Calculated properties

formula & space group & case & experiment & theory & result \\
\hline
MoZrSe₃Te & P3m1 & antimony replacing selenium (site 2 of 3), 1 out of 12 & - & r2SCAN+rVV10 & lattice constant a 3.563 Å; lattice constant c 13.25 Å; mean distance from the doped site to its 3 nearest neighbours 2.780 Å; change in volume per atom 0.989 % \\
Co₉YLa₂ & C2/m & iron replacing cobalt (12-fold site), 1 out of 27 & - & GGA-PBEsol & lattice constant a 8.530 Å; lattice constant b 4.914 Å; lattice constant c 8.699 Å; mean distance from the doped site to its 12 nearest neighbours 2.765 Å; change in volume per atom 0.269 % \\
Pd₂BaSb₂ & P4/nmm & - & - & r²SCAN & lattice constant a 4.773 Å; lattice constant c 10.78 Å; density 8.030 g/cm³; mean distance to the nearest neighbour 2.893 Å; shortest distance between two atoms 2.726 Å \\
MoTa₄Si₃C₈ & P3m1 & - & - & r²SCAN & lattice constant a 3.222 Å; lattice constant c 22.35 Å \\
perovskite GaYO₃ & Pnma & titanium replacing yttrium, 1 out of 8 & - & HSE & lattice constant a 5.498 Å; lattice constant b 7.529 Å; lattice constant c 5.217 Å; mean distance from the doped site to its 8 nearest neighbours 2.319 Å; change in volume per atom -1.299 % \\
Ga₄CdSb₄Te & Cm & - & - & r²SCAN & lattice constant a 7.564 Å; lattice constant b 4.387 Å; lattice constant c 18.25 Å; density 5.570 g/cm³; mean distance to the nearest neighbour 2.669 Å; mean distance from Te to its nearest neighbour 2.643 Å \\
Ru3Rh2CoAl6 & C2/m & Ag substituting for Ru (site 1 of 2), 1 in 6 & - & r²SCAN & lattice constant a 7.270 Å; lattice constant b 12.60 Å; lattice constant c 4.200 Å; mean distance from the doped site to its 8 nearest neighbours 2.674 Å; change in volume per atom 1.363 % \\
CrAs₂ & C2/m & - & - & GGA-PBEsol & lattice constant a 8.804 Å; lattice constant b 3.173 Å; lattice constant c 7.323 Å; density 7.556 g/cm³; mean distance to the nearest neighbour 2.454 Å; β of the conventional cell 119.8 ° \\
Re₂SSeTe₂ & - & polonium replacing sulfur in a sheet, 1 out of 6 & - & r²SCAN & lattice constant a 6.825 Å; lattice constant b 7.032 Å; height between the outermost atoms 4.021 Å; mean distance from the doped site to its 3 nearest neighbours 2.745 Å; change in area per atom 0.644 % \\
PtY₅Te₄ & Fmmm & - & - & r²SCAN & lattice constant a 6.039 Å; lattice constant b 6.042 Å; lattice constant c 31.13 Å \\
Sn₂Ag₄Ba₃ & C2/m & - & - & r²SCAN & lattice constant a 12.60 Å; lattice constant b 4.877 Å; lattice constant c 9.575 Å; density 6.202 g/cm³; mean distance to the nearest neighbour 3.043 Å; β of the conventional cell 100.4 ° \\
NbHf₄N₄ & I4/m & - & - & r²SCAN & lattice constant a 7.050 Å; lattice constant c 4.551 Å \\
InCuAgAu₂ & R3m & - & - & r²SCAN & lattice constant a 2.978 Å; lattice constant c 33.99 Å; density 12.97 g/cm³; mean distance to the nearest neighbour 2.788 Å; shortest distance between two atoms 2.673 Å \\
TiRhSi & Pnma & - & - & r²SCAN & lattice constant a 6.256 Å; lattice constant b 3.805 Å; lattice constant c 7.222 Å; density 6.911 g/cm³; mean distance to the nearest neighbour 2.478 Å; shortest distance between two atoms 2.377 Å \\
Ga₄NPAs₂ & I4̄2m & - & - & r²SCAN & lattice constant a 5.331 Å; lattice constant c 10.57 Å; density 5.237 g/cm³; mean distance to the nearest neighbour 2.165 Å; mean distance from Ga to its nearest neighbour 2.016 Å \\
1T-PtS₂ & P3̄m1 & tellurium replacing platinum, 1 out of 9 & - & r2SCAN+rVV10 & lattice constant a 3.553 Å; lattice constant c 5.468 Å; mean distance from the doped site to its 6 nearest neighbours 2.614 Å; change in volume per atom 5.287 % \\
Fe₂CdO₄ & I4₁/amd & - & - & r²SCAN & lattice constant a 6.120 Å; lattice constant c 8.820 Å \\
galena (PbS) & Fm3̄m & nitrogen replacing sulfur, 1 out of 16 & - & r²SCAN & lattice constant a 5.943 Å; mean distance from the doped site to its 6 nearest neighbours 2.795 Å; change in volume per atom -1.555 % \\
AlGa₂Rh₄Y & R3̄m & - & - & r²SCAN & lattice constant a 4.334 Å; lattice constant c 22.16 Å \\
Ba2PtAs2 & C2/m & Te substituting for As (3-fold site), 1 in 12 & - & r²SCAN & lattice constant a 12.21 Å; lattice constant b 4.330 Å; lattice constant c 11.80 Å; mean distance from the doped site to its 3 nearest neighbours 2.726 Å; change in volume per atom 1.615 % \\
Ga₉In₁₃Al₂Se₂₄ & P31m & middle impurity pair & - & r2SCAN+D3(BJ) & lattice constant a 6.741 Å; lattice constant c 33.17 Å; shortest distance between the two Al atoms 3.892 Å \\
Sr2CaAu2 & P4/mbm & Sc substituting for Ca, 1 in 6 & - & r²SCAN & lattice constant a 8.174 Å; lattice constant c 4.519 Å; mean distance from the doped site to its 4 nearest neighbours 3.007 Å; change in volume per atom -1.313 % \\
BaPo & Fm-3m & - & a = 7.119 Å (NaCl type, 298 K), density 6.3 g/cm³ (halite type) & HSE & lattice constant a 7.182 Å; density 6.209 g/cm³; mean distance to the nearest neighbour 3.591 Å; shortest distance between two atoms 3.591 Å \\
Sn₄HfSSe₉ & - & arsenic replacing selenium (site 2 of 9) in a sheet, 1 out of 18 & - & r²SCAN & lattice constant a 3.783 Å; lattice constant b 16.70 Å; height between the outermost atoms 3.327 Å; mean distance from the doped site to its 3 nearest neighbours 2.716 Å; change in area per atom -0.351 % \\